Within DD-RSH-CAM, vanadium (V, which isn't a vacancy) on Sb's site in orthorhombic Sb2Se3 (Pnma) (on the 4c site with 5 Se neighbours at a mean 2.84 Å) (remark: this method missed its lab check on levels) is found to have an emission width at 300 K (electron capture at charge 0) of 0.37 eV.
Within HSE, Mo on the Mg site (Mo_Mg) in ordered Mg0.25Zn0.75Se (#215) (ordered phase of the alloy) is found to have an emission width at 300 K (electron capture at charge +2) of 0.39 eV.
Within DD-RSH-CAM, Pb on Al's site in Al2SbAs (P-4m2) (an ordered alloy) (remark: this method missed its lab check on levels) is found to have an emission width at 300 K (hole capture at charge 0) of 0.27 eV.
A Cr interstitial defect (Cr_i) in bromellite (beryllium oxide) was studied in HSE (remark: a lower state may be missing; this method missed its lab check on levels), where its emission width at 300 K (hole capture at charge +1) equals 0.94 eV.
A W interstitial defect (W_i) in cubic zinc sulfide was studied in DD-RSH-CAM (remark: a lower state may be missing; this method missed its lab check on levels), where its emission width at 300 K (hole capture at charge +1) equals 0.33 eV.
Ce replacing Ge in ordered Ge0.25Si0.75 (P-4m2) (alloy with ordered site occupancies) was studied in HSE (remark: a charge may not be stable; this method missed its lab check on levels), where its emission width at 300 K (hole capture at charge -1) equals 0.22 eV.